| crystal | space group | system | functional | remark | solution enthalpy referenced to the pure solute element [eV] |
|---|---|---|---|---|---|
| Hf2PdSb3 | P-4m2, No. 115 | dilute-limit Si incorporation | DFT-r2SCAN | it replaces Pd; with a chemical potential of -1.09 eV for the replaced atom | -1.24 |
| AlB2-type magnesium diboride | P6/mmm, No. 191 | dilute-limit Si incorporation | DFT-r2SCAN | it replaces B; with a chemical potential of -0.27 eV for the replaced atom | 0.83 |
| Pt2ZrGa | Cmcm | dilute Ba solute | DFT-r2SCAN | it replaces Zr; with a chemical potential of -1.97 eV for the replaced atom | 1.08 |
| Ti6Sn2O | P-3m1, No. 164 | dilute-limit Al incorporation | DFT-r2SCAN | it replaces Sn; with a chemical potential of -1.06 eV for the replaced atom | -0.93 |
| α-ditantalum carbide | P-3m1, No. 164 | dilute-limit Rh incorporation | DFT-r2SCAN | it replaces Ta; with a chemical potential of -0.64 eV for the replaced atom | 1.33 |
| Zr2Cu | I4/mmm, No. 139 | dilute-limit Sb incorporation | DFT-r2SCAN | it replaces Cu; with a chemical potential of -0.38 eV for the replaced atom | -1.11 |
| B2 MnNi | Pm-3m | dilute Al solute | DFT-r2SCAN | it replaces Mn; with a chemical potential of -0.47 eV for the replaced atom | -1.09 |
| MnP-type nickel monosilicide | Pnma, No. 62 | dilute-limit Sr incorporation | DFT-r2SCAN | it replaces Si; with a chemical potential of -0.31 eV for the replaced atom | 2.85 |
| Ti5MoN6 | C2/m, No. 12 | dilute-limit Al incorporation | DFT-r2SCAN | it replaces Mo; with a chemical potential of 0.0 eV for the replaced atom | -1.46 |
| rock-salt vanadium(III) nitride | - | dilute-limit W incorporation | DFT-r2SCAN | it replaces V; with a chemical potential of -1.42 eV for the replaced atom | 0.81 |
| Sb4Te3 | R-3m, No. 166 | dilute-limit S incorporation | r2SCAN+rVV10 | it replaces Te; with a chemical potential of -0.22 eV for the replaced atom | -0.24 |
| orthorhombic copper germanium selenide | Imm2, No. 44 | dilute-limit Rh incorporation | DFT-r2SCAN | it replaces Ge; with a chemical potential of 0.0 eV for the replaced atom | 0.34 |